r²SCAN gives triclinic ZnInGaSe₂STe (P1) a mean clamped-ion dielectric constant of 6.856 and a polarization-averaged long-wavelength refractive index of 2.619.

SOGGA11 gives monoclinic LaBi₂Sb (C2/m) a density of states N(E) averaged over approximately EF ± 0.4 eV of 0.546 states/eV per atom.